CoNiGe2 [Pmn21] was studied in DFT-PBE (remark: doubtful: it includes the strain energy of another functional's geometry), where its E_form equals -0.26 eV/atom. ScBN2 [P-6m2] was studied in DFT (LDA) (remark: doubtful: it relaxed to a cell whose proportions differ from the given one's by over 8%; without LO-TO splitting), where its top zone-centre optical mode equals 989 cm-1. Within DFT-PBE, ordered Sc0.6Al0.4N [R-3m] (-4.5% biaxial strain in the (0001) plane) is found to have a calculated bandgap of 0.00 eV. AgAl3 [Cmmm] was studied in DFT-PBE, where its ρ equals 4.656 g/cm^3, its avg. NN distance rNN equals 2.859 Å, its cell length a equals 5.719 Å, its lattice parameter b equals 8.158 Å, its lattice parameter c equals 2.887 Å and its average Ag-site bond length (12 nearest neighbors) equals 2.877 Å. Within DFT-r2SCAN, SrCdSnH2 [P3m1] is found to have a C44 of 27.06 GPa. HfZr2TiSi4 [Pmm2] was studied in PET-OMat-S (machine-learned potential) (remark: without LO-TO splitting), where its top zone-centre optical mode equals 370 cm-1. SnGeSiCO8 [Imm2] was studied in SevenNet-l3i5 (machine-learned potential), where its E_form equals -1.53 eV/atom. Within DFT (LDA), PtCu5 [Cmmm] (-2% uniaxial strain along [001]) is found to have a near-Fermi-level density of states (DOS, window half-width ≈ 0.2 eV) of 0.309 states/eV per atom.